First-principles data

According to r²SCAN, Sr2Bi2Cu2S4TeSe (No. 38) (remark: doubtful: the cell and its end members may not have kept one structure) has an energy of mixing from SrBiCuS2Se and SrBiCuS2Te in the Cmcm structure of 5.532 meV/atom. At the HSE03 level, Ni2Pt2TiSi3 (P2) shows a calculated band gap of 0.00 eV. According to HSE06, a (001) slab of BaSiO3 (No. 19) (6.2 Å thick film) has a surface energy of 0.43 J/m². At the BEEF-vdW level, a substitutional In impurity at the Mg site in MgLa2Cu4Si3 (No. 115) (substituted fraction x = 1/4) (remark: doubtful: it includes the strain energy of another functional's geometry) shows a substitution energy of -0.02 eV. According to GGA-PBEsol, a (11-20) slab of LiSnBr3 (No. 161) (3.6 Å thick film) has a surface energy of 0.14 J/m². At the N12-SX level, a sheet of CoTeBr (C2/m) (2 layers) shows an ionization potential of 5.56 eV. According to HSE06, the (110) surface of TaMo (I4/mmm) (11.2 Å film) (remark: doubtful: it includes the strain energy of another functional's geometry) has a surface energy of 3.56 J/m². According to MS2, a neutral Cu vacancy in RuCuAl4 (No. 123) (in-plane strain: +0.75% biaxial, plane: (001), cell size: 24 atoms, μi = μi(pure element)) (remark: doubtful: it includes the strain energy of another functional's geometry) has a formation energy of 0.89 eV. At the PET-OMat-S (machine-learned potential) level, TaV4Si (Cmmm) shows a shear modulus (Hill average) of 41.24 GPa, a Young's modulus (Hill average) of 115.1 GPa, a highest zone-centre vibration of the computed cell of 361.6 cm⁻¹, an energy of mixing from V5Si and Ta5Si in the Cmmm structure of 68.2 meV/atom, a Poisson's ratio (Hill average) of 0.395 and a longitudinal speed of sound in a polycrystal of 5.430 km/s. According to LDA, a substitutional Bi impurity at the Sc site in ScZr3O (No. 221) (substituted fraction x = 1/8) (remark: doubtful: it includes the strain energy of another functional's geometry) has a substitution energy of 0.09 eV. According to HSE06, a substitutional Sb impurity at the Pb site in PbSn2S3 (No. 164) (substituted fraction x = 1/4) has a calculated widest gap near the Fermi level of 0.227 eV and a calculated gap between filled and empty levels of 0.000 eV. According to HSE12s, Ti3RhCo2Ir6 (No. 10) has a volume of 13.4 Å³ per atom. According to PBEsol+DMFT, a (001) slab of Mn3Si (No. 59) (8.5 Å thick film) has a largest lasting moment of a d shell in the paramagnet of 2.580 μB and a largest instantaneous moment of a d shell of 3.006 μB. At the SevenNet-l3i5 (machine-learned potential) level, a substitutional P impurity at the S site (site 4 of 7) in Hf3ZrS7Te (No. 156) (substituted fraction x = 1/28) (remark: doubtful: it includes the strain energy of another functional's geometry) shows a substitution energy of 2.19 eV. At the PET-MAD-S 1.6 (machine-learned potential) level, SrWGaO5 (C2/c) shows a volume of 13.5 Å³ per atom. At the LDA level, Ta10CoIr (No. 12) shows a net magnetic moment of 0.03 μB per atom.